DFT results

formula; space group; case; method; result
Pb2AlTaO6; No. 123; -; GGA-PBEsol; "lowest zone-center optical phonon frequency (negative if imaginary) 21.08 cm-1; mean electronic dielectric constant ε∞ 6.737; direction-averaged n(0) 2.595"
NaMgSb; No. 216; -; PET-OMat-S (machine-learned potential); lowest zone-center optical phonon frequency (negative if imaginary) 169.4 cm-1
Mg2HgZn5Se8; No. 156; +1.5% uniaxial deformation along [11-20]; SevenNet-0 (machine-learned potential); lowest zone-center optical phonon frequency (negative if imaginary) 14.47 cm-1
K2Li2ThO4; No. 12; -; GGA-PBEsol; "lowest zone-center optical phonon frequency (negative if imaginary) 79.97 cm-1; mean electronic dielectric constant ε∞ 3.223; direction-averaged n(0) 1.795"